monoclinic Pb3Sn2Se5S (C2/m) was studied in PET-MAD-S 1.6 (machine-learned potential) (remark: doubtful: the cell and its end members may not have kept one structure), where its formation energy referenced to the C2/m phases of Sn5Se5S and Pb5Se5S equals -31.55 meV atom⁻¹.